Calculated properties

r2SCAN meta-GGA predicts that CuBSeS in I212121 has a magnetic moment of 0.00 μB/atom. r2SCAN meta-GGA predicts that the (01-18) surface plane of Li-Ca-Rh compound Li2Ca3Rh7 in R-3m has a work function of 3.38 eV. HSE06 hybrid DFT predicts that Sr4NTe2F in P4mm has a calculated least direct gap of 1.49 eV. VASP (PBEsol with hybrid band edges) predicts that germanium–silicon containing 45% silicon and 10^17.8 gallium atoms/cm³, annealed at 300 °C following growth at 600 °C in a hydrogen ambient of 10^−1 bar has a log10 of the holes per cm³ of 17.71. VASP (PBEsol) predicts that 550 °C-annealed GaP with a GaAs content of 38% and beryllium doping of 10^17.6 cm⁻³ (growth conditions: 720 °C, anion share 1, 10^−1 bar hydrogen) (remark: in holes, at the solubility limit) has a log10 of the doping limit per cm³ of 19.66. r²SCAN+rVV10 predicts that TaLaO2F4 in I4/m has a formation energy of -3.88 eV/atom. VASP (PBE) gives a 0.65 µm layer of doped (1 × 10¹⁵/cm³) Al3InP4 a breakdown voltage of 42.1 V and an electrons' ionisation threshold of 2.89 eV. r²SCAN+rVV10 predicts that C15 Laves phase BaPd2 in Fd-3m has a formation energy of -0.66 eV/atom. DFT (PBEsol) predicts that Hf3Mo2C4 (hafnium molybdenum carbide) in C2/m has a volume of 12.5 Å³/atom. r2SCAN meta-GGA gives Sm2Bi4O9 (samarium bismuth oxide) in P21212 (remark: 4f moments left out) a magnetic moment of 0.00 μB/atom. r2SCAN meta-GGA gives Y3ThP4 (yttrium thorium phosphide) in Cmmm a magnetic moment of 0.00 μB/atom. VASP (PBEsol with hybrid band edges) predicts that Cu2O, doped with 10^18 cm⁻³ Na, grown at 600 °C with anion share 0.2 and 10^−2 bar of hydrogen, annealed at 400 °C (remark: hydrogen from H2 or its compound with the anion, whichever gives it the lower chemical potential) has an acceptor level of 0.145 eV.